Simulation summary

| Formula | Symmetry | Case | Method | N(E) within ~0.4 eV of EF [states/eV per atom] |
|---|---|---|---|---|
| Sc5Te3 | P63/mcm | substitutional Zr impurity at the Sc site (8-fold site), 5% Zr doping | SOGGA | 0.824 |
| BaPt2As2 | I4/mmm | - | HSE12 | 0.281 |
| Ti4NiPt | P4/mmm | - | AM05 | 0.818 |
| Sc3BiN | R-3m | - | TM | 0.923 |